First-principles data

At the DFT-PBEsol level, LiAgPb2Cl6 (No. 146) shows a formation energy per atom of -1.1 eV/atom. According to DFT-PBEsol, InGa3AsBi3 (No. 38) has a lowest zone-centre optic mode frequency (negative when imaginary) of 23.93 cm⁻¹. At the DFT-PBEsol level, Ba2Bi2O5 (No. 46) ((001) plane strained biaxially by -3%) shows an energy difference ΔE with respect to the unstrained lattice of 15.37 meV atom⁻¹ and an average in-plane stress (tensile positive) of -4.337 GPa. At the DFT (r2SCAN) level, CoRuAg16 (No. 12) shows a density of electronic states g(E) within roughly 0.4 eV on either side of the Fermi level of 0.351 states/eV per atom, a spin polarisation near the Fermi level of -23.45 % and a maximum spin magnetic moment on a single atom of 1.967 μ_B. According to DFT (r2SCAN), Ru7Pb3 (C2/m) has a mean first-shell distance at the Pb site of 2.939 Å. At the DFT-PBEsol level, ordered Cd0.5Hg0.5Se0.75S0.25 (No. 6) (lattice parameters set to Mg2Hg2Se3S values) shows a reflectance at 589 nm of 28.21 %, a real refractive index (589 nm) of 3.085, a 589 nm extinction coefficient of 0.710, a real refractive index (193 nm) of 2.168 and a 193 nm extinction coefficient of 1.561. At the DFT (LDA) level, FePt4Zn (No. 123) (remark: doubtful: it includes the strain energy of another functional's geometry) shows a formation energy per atom of -0.3 eV/atom. According to DFT (r2SCAN), CdAg3 (No. 63) has a mass per unit volume of 10.05 g/cm3, a mean nearest-neighbor separation of 2.902 Å, a lattice parameter a of 5.821 Å, a lattice constant b of 10.20 Å, a length of lattice vector c of 4.855 Å and a closest interatomic contact involving silver of 2.899 Å. At the DFT (LDA) level, BiAt3 (R-3) shows a m_e* of 0.33 m₀. According to DFT-PBEsol, CoNiCu3 (Imm2) (at 10 GPa) has a lattice parameter a of 2.420 Å, a lattice constant b of 3.543 Å, a length of lattice vector c of 12.18 Å, a mass per unit volume of 9.803 g/cm3, a mean nearest-neighbor separation of 2.408 Å and a shortest bond length from Co to its first coordination sphere of 2.391 Å. At the DFT-PBEsol level, MnFe (No. 67) shows a volume of 11 A^3/atom. According to rev-vdW-DF2, Se2Br (No. 12) has a volume of 28 A^3/atom. At the DFT (r2SCAN) level, RbGeBiI6 (P312) shows a m_e* of 0.61 m₀. According to r²SCAN+D3(BJ), CuSnBi (No. 166) (lattice parameters set to NiSnBi values) has a mean nearest-neighbor separation of 2.667 Å and a mean distance between the copper site and the 7 closest atoms of 2.720 Å. According to optB88-vdW, VTi2NbO8 (No. 35) has a net spin moment of 0.2 Bohr magnetons per atom. According to DFT (r2SCAN), IrCoNi2Si8 (No. 166) (at 6 GPa) has a lattice parameter a of 3.790 Å, a length of lattice vector c of 37.53 Å, a mass per unit volume of 6.328 g/cm3, a mean nearest-neighbor separation of 2.290 Å and a mean distance between the iridium site and the 8 closest atoms of 2.403 Å. According to DFT (r2SCAN), LaAg2Cd2 (No. 139) (lattice parameters set to LaAg2Sn2 values) has a mean nearest-neighbor separation of 2.920 Å and a mean distance between the cadmium site and the 5 closest atoms of 2.774 Å. According to DFT-PBEsol, SrAgTeF (No. 129) has a formation energy per atom of -2.0 eV/atom. At the DFT-PBEsol level, Cu2O (No. 136) shows a formation energy per atom of -0.2 eV/atom. In experiments on Cu2O (cuprite, Pn-3m), the formation enthalpy is -168.6 kJ/mol, or -0.5825 eV/atom (298 K). According to hybrid DFT (HSE06), W6CoPtNi4 (Amm2) (-1.5% biaxial strain in the (100) plane) has a volume of 13 A^3/atom. According to DFT (r2SCAN), WPt4Ni3 (No. 139) has a mass per unit volume of 17.44 g/cm3, a mean nearest-neighbor separation of 2.633 Å, a lattice parameter a of 3.841 Å, a length of lattice vector c of 14.72 Å and a mean distance between the nickel site and the 12 closest atoms of 2.677 Å. At the DFT-PBEsol level, zincblende CdS (remark: doubtful) shows a total (electronic + ionic) dielectric constant of 10. Measurements on CdS (P63mc) find a static permittivity of 9.53 (300 K, for longitudinal acoustic mode). At the DFT (r2SCAN) level, Co7CuNi2 (P3m1) shows a volume of 11 A^3/atom. According to DFT (r2SCAN), ZrSnSi2O8 (No. 82) ((001) plane strained biaxially by -3%) has a volume of 10 A^3/atom. At the hybrid DFT (HSE06) level, AuCu2GaS4 (No. 121) ((001) plane strained biaxially by -1%) shows a theoretical band gap of 0.0 eV. At the DFT (r2SCAN) level, Ca3In2O6 (No. 139) (at 3 GPa) shows a lattice parameter a of 4.036 Å, a length of lattice vector c of 19.20 Å, a mass per unit volume of 4.734 g/cm3, a mean nearest-neighbor separation of 2.110 Å, a shortest bond length from O to its first coordination sphere of 2.047 Å and a longest O–X distance (X = first-shell neighbor) of 2.142 Å. At the DFT-PBEsol level, KBiSn2O6 (No. 146) shows a volume of 13 A^3/atom. At the DFT-PBEsol level, Zr5Te4 (No. 87) ((001) plane strained biaxially by +1.6%) (remark: doubtful: the k-mesh, or the interpolation on it, may be too coarse) shows a density of electronic states g(E) within roughly 0.2 eV on either side of the Fermi level of 0.616 states/eV per atom. According to PET-MAD-S 1.6 (machine-learned potential), TaSi5C6 (P-4m2) has a lowest zone-centre optic mode frequency (negative when imaginary) of 119.5 cm⁻¹. According to DD-r²SCANH, In2STe2 (No. 44) has a theoretical lowest direct band-gap energy E_dir of 2.035 eV. According to DFT-PBEsol, Hf3NiO (No. 63) has a formation energy per atom of -1.3 eV/atom. At the vdW-DF-cx level, Cd6S2SeTe3 (No. 156) ((10-10) plane strained biaxially by -0.8%) (remark: doubtful: the gap is so narrow that the bands may be crossed or inverted) shows a theoretical band gap of 0.1 eV.